Computed values

| Compound | Symmetry | Functional | Energy of mixing from HfZrIrCo and HfZrIrNi in the F-43m structure [meV/atom] |
|---|---|---|---|
| NiCoIr2Zr2Hf2 | P-4m2 | SevenNet-l3i5 (machine-learned potential) | -5.204 |